Computed values

When tetragonal Hf2Ni9Ga (P4/mmm) is calculated with r2SCAN, the PDOS(EF) of hafnium 5d orbitals per eV per atom of Hf is 0.088, the PDOS(EF) of nickel 3d orbitals per eV per atom of Ni is 0.45, the PDOS(EF) of gallium 4s orbitals per eV per atom of Ga is 0.018 and the PDOS(EF) of gallium 4p orbitals per eV per atom of Ga is 0.073.
When tetragonal TaRhPd (I4mm) is calculated with r2SCAN, the density of states at the Fermi level is 0.53 per eV per atom.
We ran r2SCAN on tetragonal La2Pt4P3 (I-4m2) and found that its reflectance dip wavelength is 560 nm and its minimum reflectance of the dip is 39 %.
We ran r2SCAN on orthorhombic Co2MnS4 (Imma) and found that its PDOS(EF) of cobalt 3d orbitals per eV per atom of Co is 0.51, its PDOS(EF) of manganese 3d orbitals per eV per atom of Mn is 0.28 and its PDOS(EF) of sulfur 3p orbitals per eV per atom of S is 0.12.